B_S defect in a free-standing 1T-HfS₂ monolayer
functional: r2SCAN+rVV10 + spin-orbit coupling
remark: one charge is never the lowest in HSE06 (negative U); such values missed their lab check
(2−/1−) thermodynamic transition level above the valence band edge: 1.76 eV
(2−/1−) thermodynamic transition level below the conduction band edge: -0.19 eV
ε(-1/-2) − E_vac: -4.88 eV

amorphous InGaZnO4 of low density (5.53 g/cm³), O atom (bonded to 4 In; 3.57 Å from the defect) at interstitial H (charge -1; as a hydroxyl; nearest metals In at 2.6 Å, In at 2.7 Å, In at 2.9 Å, Ga at 3.1 Å and In at 3.3 Å)
functional: HSE06 on r2SCAN geometries
remark: such values missed their lab check; a learned potential made the glass; metals trap two of the electrons, and in HSE06 such forms are almost never as stable as charge +1
¹⁷O quadrupolar coupling constant C_Q: 3.96 MHz

Si substituting for Mo at the coincidence interface of tetragonal MoSi2(110) with bcc Ta(110), a single antisite atom per 1.06 nm², 3:7 in-plane cell ratio, misoriented by 24.7°, Ta strained 1.4%/-3.1%
functional: RPBE
remark: the same calculation in r2SCAN missed its lab check; an idealized interface, with no sites tried inside the Ta; the conductor would break within itself first
Rice–Wang cohesion change ΔW_sep per antisite atom on the MoSi₂ fracture surface (negative means embrittling, positive means strengthening): -1.31 eV

Cp-covered Al-terminated Al₃Ti(110), 1.4 nm² surface supercell
functional: rev-vdW-DF2
remark: not checked against measurements; the surface itself rearranges
E_form per adsorbate (mean, 5.7 nm⁻², reference states CH₄(g), H₂(g)): 6.11 eV

gaseous ZrF3Cl, name: chlorotrifluorozirconium
functional: ωB97M-V without VV10//ωB97X-D3(BJ)
permanent dipole moment: 0.11 D

elementary step Al(CH₃)Cl* + * → Al(CH₃)* + Cl* on Mo(111)
functional: RPBE//rev-vdW-DF2
forward activation barrier from the adsorbed reactant: 0.17 eV

interstitial H near the Si₀.₇₅Ge₀.₂₅/Si(001) heterointerface, Si₀.₇₅Ge₀.₂₅ coherent with the Si substrate, depth 6.8 Å in Si (interface 1), bonded to 2 Si in charge state +1 and to 1 Si in charge state -1
functional: HSE06 hybrid DFT
remark: one site in one model; this method missed its lab check
spacing of the (q/q−1) and (q+1/q) charge transition levels, U_eff = ε(q/q−1) − ε(q+1/q), at q = 0: -0.29 eV

fluorinated monoclinic HfO2(-111), with 18.3 F per nm², reaction HfH* + F* + SiH4(g) → HfH2* + SiH3F(g) at a top Hf atom (originally bonded to already come out onto the surface, 6.3 Å from its site, and has 6 F), in a rebuilt form of the surface, 1.31 nm² cell
functional: ωB97M-V//r2SCAN+rVV10
remark: not checked against measurements; the surface has many rebuilt forms, and lower ones may exist; the surface is metastable, as it has a lower form
ΔE_rxn for the ligand-uptake step: 0.96 eV

beta-silicon nitride, substitutional As on the Si site, lowest-energy structure taken separately for each charge
functional: HSE06 hybrid DFT
remark: not checked against measurements
thermodynamic transition level ε(-1/-3) relative to the valence band maximum at a hydrostatic volumetric strain of -1.5%: 4.965 eV
thermodynamic transition level ε(-1/-3) relative to the valence band maximum at a hydrostatic volumetric strain of +1.5%: 4.866 eV
defect level E(-1/-3) − Ev, (001) biaxial strain of -2%: 4.904 eV
defect level E(-1/-3) − Ev, (001) biaxial strain of +2%: 4.903 eV
(-1/-3) charge transition level above the VBM at -1% strain under uniaxial stress along [100], most favorable defect orientation: 4.934 eV
(-1/-3) charge transition level above the VBM at +1% strain under uniaxial stress along [100], most favorable defect orientation: 4.920 eV

wurtzite zinc oxide (No. 186), F–vacancy defect pair (F_{O}–V_{Zn}), charge 0, spin 1/2, about C1 symmetry, nucleus: O with 3 Zn at 1.89 Å, 3.53 Å from the atom with the most spin
functional: r2SCAN on HSE06 geometries
quadrupolar coupling constant χ of oxygen-17: 2.66 MHz
net unpaired spin inside the atomic Voronoi polyhedron: 0.073 electrons

H-terminated Si(100)-(2×1) (one H per dimer atom), band of the symmetric C-H stretch of CH2 bonded to two C (mixed with the symmetric C-H stretch of CH2 bonded to C and Si; one mode per cell) at the reacting site after the step Si-H* + Si(nPr)Cl3 → Si-Si(nPr)Cl2* + HCl, 1.2 nm² supercell
functional: rev-vdW-DF2
remark: the product may have lower forms
harm. freq.: 2905 cm⁻¹

SiHCl₃ adsorbate on the silicon-terminated (112) face of tetragonal-phase MoSi₂
functional: optB88-vdW//rev-vdW-DF2
remark: the same calculation in rev-vdW-DF2 missed its lab check
adsorption energy, with more negative values meaning stronger binding: -0.50 eV
formation energy relative to HCl(g), SiH₄(g) and H₂(g): -3.00 eV

Ta_Al in Al₃Ta(110) (Al termination, depth 4.0 Å)
functional: BEEF-vdW on rescaled rev-vdW-DF2 geometries
remark: the same calculation in rev-vdW-DF2 missed its lab check on pure metals
reaction energy ΔE for host + Ta(s) → Ta-substituted host + Al(s): 0.93 eV

amorphous In-Ga-Zn oxide (In:Ga:Zn = 1:3:2), O atom (bonded to 1 In and 2 Ga; 2.46 Å from the defect) at an O vacancy (charge 0; the missing O was bonded to 2 In and 1 Ga; nearest metals In at 1.6 Å, Ga at 1.9 Å, In at 2.0 Å, Ga at 3.2 Å and Ga at 3.2 Å)
functional: LAK on r2SCAN geometries
remark: such values missed their lab check; a learned potential made the glass
¹⁷O quadrupolar coupling constant C_Q: 5.09 MHz

gas-phase dissociative electron attachment e⁻ + ZnCl2(OMe2) → ZnCl(OMe2)⁻ (as loosely held pieces) + Cl
functional: ωB97M-V//ωB97X-D3(BJ)
remark: not checked against measurements
Eth (thermochemical, 0 K): 2.72 eV

pristine Ru(0001), reaction Ru(tmm)(CO)3 → C7H5O3Ru* + H* (by C-H scission; Ru(tmm)(CO)3 = tricarbonyl(trimethylenemethane)ruthenium) at a full inhibitor layer of isopropanol (bound by iPrOH → C3H7O* + ½ H2; 3.8 per nm²), surface cell area 1.57 nm², p = 10 Pa
functional: transition-state theory on optB88-vdW//r2SCAN+rVV10
remark: not checked against measurements; with estimated vibrations
Arrhenius activation energy of the reaction from the adsorbed state at 250 °C: 1.14 eV
log10 k_fwd (k_fwd in s⁻¹, adsorbed reactant) at 250 °C: 1.4
log10 of the reverse rate constant in s⁻¹ at 250 °C: 5.8
decadic logarithm of the reaction probability per incident molecule at 250 °C: -11.5

AlN(101̄0) (clean surface), N atom (bonded to 2 C and Si, and to Al of the surface) of intact adsorbed SiMe3(NMe2), coverage = 1.08/nm2
functional: HSE06 ΔSCF on r2SCAN+rVV10 geometries
remark: not checked against measurements; at best metastable, as a reacted form is lower
N 1s core-electron binding energy (CEBE) relative to that of N with 2 C and one Si as bonded neighbours in the free Me3SiNMe2 molecule: 1.08 eV

cubic aluminum phosphide, substitutional H on the P site, q = +2, H relaxed off-site, no electron–phonon scattering
functional: PBEsol (partly with r2SCAN force constants) + T-matrix and Boltzmann transport
remark: the same calculation in r2SCAN missed its lab check on dopants that give free carriers; the defect's scattering is probably a little low
critical defect density nc for a 10% loss of lattice thermal conductivity (LTC) at 300 K: 3.9e+18 cm⁻³
critical defect density nc for a 50% loss of lattice thermal conductivity (LTC) at 300 K: 5.6e+19 cm⁻³

macedonite (lead titanate), substitutional Co on the Ti site
functional: r2SCAN meta-GGA
Q_Bader(Co), q = 0: 1.77 e
Q_Bader(Co), q = -1: 1.62 e
Q_Bader(Co), q = -2: 1.36 e

gas-phase dissociative electron attachment e⁻ + i-C4H10 → iPr + CH3⁻, parent molecule: isobutane
functional: r2SCAN-D4//ωB97X-D3(BJ)
remark: not checked against measurements
Eth (thermochemical, 0 K): 3.41 eV

Janus MoSSe (S-Mo-Se from bottom to top) on monolayer WSe₂ with AbA CaC stacking, stacking listed bottom to top, anions in uppercase, layers strained to a common in-plane lattice constant
functional: HSE06 on r2SCAN+rVV10 geometries
remark: not checked against measurements
VBM at K relative to the vacuum level above: -4.701 eV
fraction of the VBM state localized on layer 1 from the bottom: 100 %
fraction of the VBM state localized on layer 2 from the bottom: 0.00 %
E_CBM(K) − E_vac (top side): -3.815 eV
layer 1 character of the conduction-band minimum (bottom layer = 1): 0.00 %
layer 2 character of the conduction-band minimum (bottom layer = 1): 100 %

hydroxylated α-Al₂O₃(0001) (15.3 bridging OH/nm²), ordered monolayer of the silanetriol C12H25F3O3Si (O-H* + R-Si(OH)3 → O-Si(OH)2R* + H2O, R = 12,12,12-trifluorododecyl), Γ = 3.41 molecules nm⁻², 2/cell
functional: rev-vdW-DF2
remark: this kind of calculation missed its lab check; such changes were mostly too negative; the silanes aren't cross-linked
work function change upon coating (vacuum level shift, no band bending): 2.68 eV

L12 LaSn3 (Pm-3m), r2SCAN structure
functional: r2SCAN + spin-orbit coupling
resistivity–mean free path product, constant-λ approximation: 10.2 ×10⁻¹⁶ Ω m²

the gas-phase dissociative electron attachment e⁻ + ReO2H → Re(O)H⁻ + O
functional: B2GP-PLYP-D3(BJ)//ωB97X-D3(BJ)
remark: not checked against measurements; a ground state's spin is unsure
Eth (thermochemical, 0 K): 5.72 eV

amorphous SiO2 with 4.1 OH per nm², reaction O-[C5H13O2Si]* + Mo(NtBu)2(NMe2)2 → O-Mo(NtBu)2(NMe2)* + [C5H13O2Si]NMe2 (Mo(NtBu)2(NMe2)2 = bis(tert-butylimido)bis(dimethylamido)molybdenum) at a full inhibitor layer of trimethoxy(propyl)silane (bound by Si(nPr)(OMe)3 + H* → SiC5H13O2* + CH4O; 2.8 per nm²), 1.45 nm² cell, gas at 10 Pa
functional: transition-state theory on optB88-vdW//r2SCAN+rVV10
remark: not checked against measurements; from a constrained structure, not a true saddle; one patch of a glass that a learned potential made; the slab has a lower form; with estimated vibrations
Arrhenius activation energy of the reaction from the adsorbed state at 250 °C: 4.93 eV
log10 k_fwd (k_fwd in s⁻¹, adsorbed reactant) at 250 °C: -39.7
decadic logarithm of the reaction probability per incident molecule at 250 °C: -49.7

HF-induced splitting of GeH₂(OH)-SnH₃ (GeSn model cluster) at its Ge–Sn bond under aqueous conditions, associative alternative to the lowest reaction path identified, at 1 M etchant with 3 more explicit waters
functional: LC-ωPBE-D3(BJ)/SMD//B3LYP-D4
remark: this method missed its lab check; rough, as a constrained structure stands in for a saddle
Gibbs energy of activation at 25 °C taken as the largest increase from the reactants or any preceding minimum: 134.9 kJ mol⁻¹

antiparallel bilayer of HfS2 on H-MoTe2 in AbA CbA stacking, stacking listed bottom to top, anions in uppercase, layers strained to a common in-plane lattice constant
functional: optB86b-vdW
remark: not checked against measurements; rough, as the gap is nearly or fully closed
Δφ (electrostatic potential in vacuum, above minus below): -324.4 mV
interlayer shear mode (SM) frequency for rigid layers: 15.9 cm⁻¹
interlayer breathing mode of rigid layers: 28.7 cm⁻¹

otherwise Cl-passivated Ge(001)-2×1 surface, reaction Cl* + H* → HCl(g) (recombinative desorption) at the two atoms of one dimer (Ge-Cl and Ge-H), surface cell area 2.56 nm²
functional: rev-vdW-DF2//r2SCAN+rVV10
remark: r2SCAN+rVV10 missed its lab check on barriers
activation energy barrier (Ea): 1.32 eV
energy barrier of the reverse surface reaction, from adsorbed products: 0.22 eV
overall energy barrier including desorption (largest rise from any state to a later one): 1.53 eV

CH₃CH₂CH₃* on Al-terminated θ-CuAl₂(001)
functional: detailed balance with unit sticking on rev-vdW-DF2
remark: this method missed its lab check on binding energies
log₁₀ of the desorption rate coefficient in s⁻¹ at 200 °C: 12.4
log₁₀ of the desorption rate coefficient in s⁻¹ at 300 °C: 12.7
log₁₀ of the desorption rate coefficient in s⁻¹ at 400 °C: 13.0

diamond (carbon), substitutional Mn dopant
functional: DD-RSH-CAM
remark: this method missed its lab check on levels
zero-phonon line for hole capture in charge state -1: 3.27 eV
E_rel (h⁺ capture at q = -1): 0.05 eV
luminescence band maximum for radiative capture of a hole by the defect with charge -1: 3.22 eV
300 K emission peak width (FWHM) for capture of a VBM hole by the -1 charge state: 0.12 eV

amorphous oxide of In and Ga in the atomic ratio 1:2, Ga atom (bonded to 4 O; 3.20 Å from the defect) at an O vacancy (charge 0; the missing O was bonded to 4 Ga; nearest metals Ga at 1.8 Å, Ga at 2.1 Å, Ga at 2.3 Å, Ga at 2.3 Å and Ga at 3.2 Å)
functional: r2SCAN meta-GGA
remark: not checked against measurements; a learned potential made the glass; with the core hole its sign may differ
Ga 1s binding energy shift in the initial-state approximation, relative to the Ga mean in the pristine film: -0.08 eV
Ga 1s binding energy shift in the initial-state approximation, relative to the same atom without the defect: -0.11 eV

F⁻-induced Si–Si bond scission in the silicon model cluster SiH₂(OH)–SiH₂OH in water, plus 3 explicit H2O, etchant conc. 1 M, proceeding associatively
functional: DLPNO-CCSD(T)/CBS//B3LYP-D4 plus ωB97M-V/SMD solvation
remark: this method missed its lab check
Gibbs free energy of association of the separated reactants into the reactant complex at 25 °C: 15.7 kJ mol⁻¹
relative Gibbs energy of TS1 (Si-F formation, 25 °C, separated reactants taken as zero): 39.3 kJ mol⁻¹
G_rel of the 1st intermediate (adduct, T = 25 °C, referenced to separated reactants): 31.6 kJ mol⁻¹
ΔG(separated reactants → TS2) for Si–Si bond cleavage at 25 °C: 73.8 kJ mol⁻¹
ΔG(separated reactants → Int2) at 25 °C, with the bond cleaved and a new substituent on the central atom: 55.9 kJ mol⁻¹
ΔG(separated reactants → product complex) at 25 °C: -92.9 kJ mol⁻¹